Simulation summary

With scalar-relativistic MP2, we obtain for a single gas-phase pair of neutral Zr and Nb atoms (lowest electronic state found, head-on collision, by centre-of-mass energy) (remark: not checked against measurements; far from CCSD(T), as second order isn't enough) a minimum internuclear distance at a collision energy of 1 eV of 1.641 angstrom, a minimum internuclear distance at a collision energy of 3 eV of 1.603 angstrom and a minimum internuclear distance at a collision energy of 10 eV of 1.507 angstrom.
With scalar-relativistic LDA, we obtain for an isolated pair of neutral Ni and As atoms (lowest electronic state found, head-on collision, by centre-of-mass energy) (remark: not checked against measurements) a minimum internuclear distance at a collision energy of 1 eV of 1.568 angstrom, a minimum internuclear distance at a collision energy of 3 eV of 1.512 angstrom, a minimum internuclear distance at a collision energy of 10 eV of 1.386 angstrom, a minimum internuclear distance at a collision energy of 30 eV of 1.211 angstrom, a minimum internuclear distance at a collision energy of 100 eV of 0.988 angstrom and a minimum internuclear distance at a collision energy of 300 eV of 0.783 angstrom.
Calculations on a single gas-phase pair of neutral Be and Re atoms (lowest electronic state found, head-on collision, by centre-of-mass energy) with scalar-relativistic PBE0 (remark: not checked against measurements) yield a minimum internuclear distance at a collision energy of 300 eV of 0.581 angstrom, a minimum internuclear distance at a collision energy of 1000 eV of 0.388 angstrom and a minimum internuclear distance at a collision energy of 3000 eV of 0.2482 angstrom.
Calculations on a single gas-phase pair of neutral Mg and Ru atoms (lowest electronic state found, head-on collision, by centre-of-mass energy) with scalar-relativistic LDA (remark: not checked against measurements) yield a minimum internuclear distance at a collision energy of 1 eV of 1.803 angstrom, a minimum internuclear distance at a collision energy of 3 eV of 1.686 angstrom, a minimum internuclear distance at a collision energy of 10 eV of 1.472 angstrom, a minimum internuclear distance at a collision energy of 30 eV of 1.232 angstrom, a minimum internuclear distance at a collision energy of 100 eV of 0.971 angstrom and a minimum internuclear distance at a collision energy of 300 eV of 0.729 angstrom.